Calculated properties

Q: What does r2SCAN+rVV10 give for BaIn$_2$As$_2$ [No. 11]?
A: The elastic constant C$_{44}$ is 17.7 GPa, the elastic constant C$_{55}$ is 19.5 GPa, the elastic constant C$_{66}$ is 45.5 GPa, the elastic constant C$_{15}$ is -6.2 GPa, the elastic constant C$_{25}$ is -1.9 GPa and the elastic constant C$_{35}$ is -13.0 GPa.

Task: estimate the r2SCAN+rVV10 result for C$_2$H$_2$BNF$_4$ [No. 4] (remark: elastically unstable).
Answer: elastic constant C$_{46}$ -0.7 GPa

Q: What does r2SCAN+rVV10 give for K$_2$CaZr(C$_2$O$_4$)$_4$·8H$_2$O [No. 82]?
A: The elastic constant C$_{16}$ is 2.8 GPa.

Task: estimate the r²SCAN result for FeSbS [P21/c].
Answer: elastic constant C$_{44}$ 98.5 GPa, elastic constant C$_{55}$ 91.1 GPa, elastic constant C$_{66}$ 116 GPa, elastic constant C$_{15}$ 9.7 GPa, elastic constant C$_{25}$ -17.9 GPa and elastic constant C$_{35}$ -16.6 GPa

Task: estimate the r²SCAN result for Sc$_3$CrB$_7$ [No. 63].
Answer: elastic constant C$_{44}$ 212 GPa, elastic constant C$_{55}$ 210 GPa and elastic constant C$_{66}$ 197 GPa

Q: What does r2SCAN+rVV10 give for (C$_4$H$_{10}$N$_2$)(C$_6$H$_6$O$_2$) [No. 2]?
A: The elastic constant C$_{45}$ is -3.5 GPa, the elastic constant C$_{46}$ is -3.9 GPa and the elastic constant C$_{56}$ is 6.7 GPa.

Task: estimate the r2SCAN+U+rVV10 result for MgV$_6$O$_5$F$_{19}$ [No. 1].
Answer: elastic constant C$_{24}$ 0.1 GPa, elastic constant C$_{25}$ -0.9 GPa, elastic constant C$_{26}$ -7.0 GPa, elastic constant C$_{34}$ 0.1 GPa, elastic constant C$_{35}$ -1.3 GPa and elastic constant C$_{36}$ -2.7 GPa

Task: estimate the r²SCAN result for CoPt6In [P4/mmm].
Answer: elastic constant C$_{11}$ 298 GPa, elastic constant C$_{12}$ 200 GPa, elastic constant C$_{13}$ 192 GPa, elastic constant C$_{33}$ 295 GPa, elastic constant C$_{44}$ 85.5 GPa and elastic constant C$_{66}$ 93.8 GPa

Task: estimate the r²SCAN result for α-zirconium oxide phosphate.
Answer: elastic constant C$_{44}$ 31.0 GPa, elastic constant C$_{55}$ 58.4 GPa, elastic constant C$_{66}$ 32.8 GPa, elastic constant C$_{15}$ 19.9 GPa, elastic constant C$_{25}$ -9.1 GPa and elastic constant C$_{35}$ 36.8 GPa

Task: estimate the r²SCAN result for Zr$_{10}$Ir$_3$Pt$_3$ [No. 189].
Answer: elastic constant C$_{11}$ 227 GPa, elastic constant C$_{12}$ 141 GPa, elastic constant C$_{13}$ 129 GPa, elastic constant C$_{33}$ 232 GPa and elastic constant C$_{44}$ 37.9 GPa

Task: estimate the r²SCAN result for Na$_4$Sn$_3$S$_8$ [No. 15].
Answer: elastic constant C$_{11}$ 45.3 GPa, elastic constant C$_{12}$ 28.4 GPa, elastic constant C$_{13}$ 24.6 GPa, elastic constant C$_{22}$ 38.8 GPa, elastic constant C$_{23}$ 21.5 GPa and elastic constant C$_{33}$ 59.0 GPa

Q: What does r²SCAN give for SrCo$_2$Ga$_9$ [No. 191]?
A: The elastic constant C$_{11}$ is 166 GPa, the elastic constant C$_{12}$ is 70.0 GPa, the elastic constant C$_{13}$ is 41.6 GPa, the elastic constant C$_{33}$ is 152 GPa and the elastic constant C$_{44}$ is 56.8 GPa.

Task: estimate the r2SCAN+rVV10 result for C$_{14}$H$_{10}$Cl$_4$Fe$_2$N$_8$ [No. 14].
Answer: elastic constant C$_{11}$ 51.6 GPa, elastic constant C$_{12}$ 7.4 GPa, elastic constant C$_{13}$ 12.5 GPa, elastic constant C$_{22}$ 46.4 GPa, elastic constant C$_{23}$ 10.5 GPa and elastic constant C$_{33}$ 32.0 GPa

Task: estimate the r²SCAN result for La$_8$Ir$_5$Cu [No. 82].
Answer: elastic constant C$_{16}$ -0.4 GPa

Task: estimate the r²SCAN result for Pd6GeSb2 [P-62m].
Answer: elastic constant C$_{11}$ 195 GPa, elastic constant C$_{12}$ 137 GPa, elastic constant C$_{13}$ 131 GPa, elastic constant C$_{33}$ 137 GPa and elastic constant C$_{44}$ 30.0 GPa

Q: What does r²SCAN give for laffittite (AgHgAsS$_3$)?
A: The elastic constant C$_{46}$ is -6.2 GPa.